Simulation summary

tetragonal Rh4Zn3Sb in I4/mmm / r²SCAN+rVV10 / density of states within about 0.4 eV of the Fermi level: 0.246 states/eV per atom
Fe6CoSi in P4/mmm, Al substituting for Si, 1 in 4 / DFT (r2SCAN) / density of states within about 0.4 eV of the Fermi level: 0.552 states/eV per atom / spin polarisation near the Fermi level: -41.64 % / net spin moment of the cell: 69.71 μB / largest spin moment on one atom: 2.767 μB